Simulation summary

With LDA, we obtain for the neutral Co vacancy in LaCo2B2 (#139) (calculated in a cell of 25 atoms) a density of states within about 0.4 eV of the Fermi level of 0.525 states/eV per atom.
With HSE06, we obtain for C14 YRu2 a theoretical band gap of 0.00 eV. Measurements on it find a band gap of 0 eV (C14, a metal, no gap).